Simulation summary

Compound  Case  Theory  Remark  Result
pristine CaO(100) surface  reaction Ca* + HfCl4(g) → [1 Hf in Ca's place, with 2 Cl adsorbed]* + CaCl2(g) at a top Ca atom (originally bonded to 5 O), 1.37 nm^2 surface supercell  rev-vdW-DF2//r²SCAN+rVV10  not checked against measurements  reaction energy of the conversion -2.00 eV
bare Ni(111)  ordered monolayer of the thiol C12H26S (R-SH → RS* + ½ H2, R = dodecyl), 3.85 molecules per nm², 1 per cell  rev-vdW-DF2  this kind of calculation missed its lab check; such changes were mostly too negative  change in work function on coating -1.93 eV
a-HfOF2  ligand transfer F* + BCl3 → Cl* + BFCl2, which hands Cl to a top Hf atom (originally bonded to 6 F), 1.39 nm^2 surface supercell  HSE06-D3(BJ)//r²SCAN+rVV10  r2SCAN+rVV10 missed its lab check on barriers; a lower path may exist; a more strongly bound state lies off this path; one site of one small amorphous model; the barrier may be largely the molecule's release from another site  overall barrier (largest rise from any state to a later one, desorption included) 0.60 eV
Ru(C2H5)Cp(CO)2 adsorbed on Ru(10-15) precovered with 1.8 (Cp) per nm²  cell cross-section 1.69 nm^2  RPBE//rev-vdW-DF2  the same calculation in rev-vdW-DF2 missed its lab check on clean surfaces; it binds differently on the clean surface  change in adsorption energy from the clean surface (positive if weaker) 0.14 eV